Calculated properties

Crystal  Case  Theory  Remark  C_Q(¹¹⁵In) [MHz]
low-density amorphous structure of InGaZnO4 at 5.24 grams per cubic centimetre  In atom (bonded to 6 O; 3.47 Å from the defect) at an O vacancy holding one H (charge +1; as H on metal; the missing O was bonded to 1 In, 1 Ga and 1 Zn; nearest metals Ga at 1.6 Å, Zn at 2.1 Å, In at 2.5 Å, Zn at 3.0 Å and In at 3.6 Å)  HSE06 on r2SCAN geometries  such values missed their lab check, which had only other elements; a learned potential made the glass  204